DFT results

Al10Si2O19 (Pm, #6) by r²SCAN → crystallographic density Dx 3.02 g/cm^3, signed distance to the hull of all other phases (positive above) 75 meV atom⁻¹, cohesive energy per atom 6.38 eV per atom; vs observed: Al5SiO9.5 (alloy, mullite, Pbam): density = 3.11 g/cm³ (single crystal, 298 K)
CuAu-ordered CuAlS2, (001) facet by r2SCAN+rVV10 → H2O adsorption energy E_ads from the exchange-correlation functional used in this trial -0.56 eV
AgCdF3 (Pnma, #62) by r²SCAN → formation energy -1.93 eV per atom
TiNb2Co2NiSi3 (P3m1), (10-12) surface, no spin by r²SCAN (remark: may be polar) → surface energy per unit area 2.70 J/m2
Ba4Ca8H21F3 (P321, #150) by r²SCAN → bulk modulus B 43 GPa
Ti40CuC15N20 (P-1, #2), no spin by r²SCAN → volume per atom 10.4 Å³ per atom
SrGe3 (R-3m, #166) by r2SCAN+rVV10 → volume per atom 24.6 Å³ per atom
CaYSi2Te6 (P21), (101) surface by r2SCAN+rVV10 → surface energy per unit area 0.42 J/m2